Simulation summary

| compound | symmetry | case | functional | remark | result | measured |
|---|---|---|---|---|---|---|
| AuNiIn₈ | C222, orthorhombic | - | PBEsol | - | lowest zone-centre optic mode frequency (negative when imaginary) 37.34 cm^-1 | - |
| Ge₃Si₇ | Imm2, orthorhombic | -1.5% biaxial strain in the (001) plane | GFN1-xTB (tight binding) | doubtful: the gap is so narrow that the bands may be inverted | hole effective mass m_h* harmonically averaged over directions 0.227 mₑ | - |
| HgZn₂Sn | F-43m, cubic | - | PBEsol | - | V/N 20.2 Å^3/atom | - |
| Ga₂Te₂S | - | sheet | PBE | - | calculated band-gap energy 0.00 eV | - |
| TiNb₅N₆ | R32, rhombohedral | - | PET-MAD-S 1.6 (machine-learned potential) | - | formation energy -1.45 eV per atom | - |
| CdI2-type HfSe₂ | - | - | GW (G₀W₀@LDA) | - | calculated band-gap energy 0.73 eV | band gap 1.13 eV (n-type) |
| AlBN2 | P3m1 | - | PBEsol | - | m_e* 0.49 mₑ | - |
| ZrSnTe₄ | P-3m1, trigonal | - | rVV10 | - | calculated band-gap energy 0.00 eV | - |
| Sr₂HfGeO₆ | Fm-3m, cubic | at 5 GPa | LDA (VWN) | - | calculated smallest valence-to-conduction band gap at the same k-point 4.737 eV | - |
| Gd₂CuO₄ | I4/mmm, tetragonal | -1.5% uniaxial strain along [001] | PBE | - | magnetic moment per atom 2.00 μ_B/atom | - |
| YInBN₃ | I4mm, tetragonal | - | mBJ | doubtful | hole effective mass m_h* harmonically averaged over directions 0.731 mₑ | - |
| In₃GaP₄ | Cm, monoclinic | - | LDA | doubtful: the gap is so narrow that the bands may be inverted | m_e* 0.03 mₑ | - |
| CaPbTi₂S₆ | P4/mmm, tetragonal | on the lattice of SrPbTi2S6 | PBEsol | - | DOS within ~0.2 eV of E_F 0.295 states/eV per atom | - |
| ScIn₂AlO₆ | P-6m2, hexagonal | - | MACE-MPA-0 (machine-learned potential) | - | single-crystal elastic constant C44 81.13 GPa; Poisson's ratio (Voigt–Reuss–Hill average) 0.311; longitudinal acoustic velocity (polycrystalline average) 6.834 km/s; transverse elastic wave velocity in the polycrystal 3.578 km/s; Debye temperature Θ_D from the average sound velocity 516.6 K | - |
| HfTi₃O₈ | Cmmm, orthorhombic | - | PBE+U | - | calculated band-gap energy 2.22 eV | - |
| B₆As₅N | P31m, trigonal | - | HSE06@PBE | - | calculated smallest valence-to-conduction band gap at the same k-point 2.250 eV | - |
| Ti2ZrN3 | P2/m | - | r2SCAN | - | density 6.059 g/cm^3; mean nearest-neighbour distance 2.158 Å; lattice parameter along the a axis 5.357 Å; cell parameter along the b axis 3.094 Å; c-axis length 7.572 Å; angle β between the conventional lattice vectors a and c 90.12 deg | - |
| GeCSi₆ | R3, rhombohedral | -3% biaxial strain in the (0001) plane, other dimensions held | PET-OMat-S (machine-learned potential) | - | ΔE vs. the undeformed cell 19.87 meV per atom; half-trace of the in-plane stress tensor (compression negative) -6.878 GPa | - |
| Sc₂InN₃ | P-3m1, trigonal | +2% uniaxial strain along [0001], other dimensions held | r2SCAN | - | m_e* 0.53 mₑ | - |
| K | Fm-3m, cubic | - | r2SCAN | doubtful: the k-mesh, or the interpolation on it, may be too coarse | DOS within ~0.2 eV of E_F 0.709 states/eV per atom; average Fermi velocity 8.678 10⁵ m/s | - |
| MoSeTe | P6₃mc, hexagonal | - | PET-OMat-S+D3(BJ) (machine-learned potential) | - | Hill shear modulus 38.87 GPa; Young's modulus (Voigt–Reuss–Hill average) 94.51 GPa; single-crystal elastic constant C11 162.2 GPa; single-crystal elastic constant C12 33.69 GPa; single-crystal elastic constant C13 16.72 GPa; single-crystal elastic constant C33 76.88 GPa | - |
| BiSb | Fm-3m, cubic | - | PBEsol | - | density 8.851 g/cm^3; mean nearest-neighbour distance 3.142 Å; lattice parameter along the a axis 6.285 Å; shortest Bi nearest-neighbor distance 3.142 Å | BiSb (R-3m): density 8.392 g/cm³ (284.15 K, specific gravity of Bi-Sb alloy) |
| Au2Cu | P-3m1 | +1.5% biaxial strain in the (0001) plane | PBEsol | - | DOS within ~0.2 eV of E_F 0.296 states/eV per atom; average Fermi velocity 11.05 10⁵ m/s | - |
| RbNa₇Mn₂O₆ | C2/m, monoclinic | - | PBE+U | - | V/N 17.2 Å^3/atom | - |
| TaNb5N6 | Imm2 | -2% uniaxial strain along [001] | r2SCAN | - | maximum first-shell Ta–neighbour separation r_max 2.223 Å; average transverse strain 0.448 % | - |
| TiO₂-II | - | - | LDA | - | hole effective mass m_h* harmonically averaged over directions 1.453 mₑ | TiO2 (anatase, I41/amd): hole mass 0.8 m_e |
| BaSnN3 | Imma | on the lattice of BaSnO3 | PBE | - | mean nearest-neighbour distance 2.262 Å; ⟨d⟩ from the N site to its 2 NNs 2.089 Å | - |
| Ga4P3F3 | C2 | - | PET-MAD-S 1.6 (machine-learned potential) | - | lowest zone-centre optic mode frequency (negative when imaginary) 70.44 cm^-1 | - |
| L21 MnRh₂Ge | - | - | PBE | - | magnetic moment per atom 1.18 μ_B/atom | saturation moment per atom 1.07 μB (L21, spontaneous magnetisation at 4.2 or 5 K) |
| AlIn₃ | Pm-3m, cubic | - | PBE | - | lowest zone-centre optic mode frequency (negative when imaginary) 47.89 cm^-1 | - |
| BaFeCoAs₂ | I-4m2, tetragonal | +2% biaxial strain in the (001) plane | PBE | - | lattice parameter along the a axis 4.000 Å; c-axis length 12.64 Å; density 6.602 g/cm^3; mean nearest-neighbour distance 2.558 Å; shortest center-to-vertex distance in the Fe coordination polyhedron 2.340 Å; maximum first-shell Fe–neighbour separation r_max 2.340 Å | - |
| CrTaTe₄ | P2/m, monoclinic | +1% uniaxial strain along [010] | LDA | - | DOS within ~0.2 eV of E_F 0.445 states/eV per atom; spin polarization near E_F 1.67 %; largest on-site spin moment 2.690 μB | - |